Computed values

According to DFT (r2SCAN), an atomically thin sheet of ordered SnSe0.75Te0.25 (+0.75% equibiaxial in-plane strain) has an E_vac − E_VBM of 4.66 eV.
At the hybrid DFT (HSE06) level, an atomically thin sheet of ordered SnSe0.5Te0.5 shows an E_vac − E_VBM of 4.15 eV.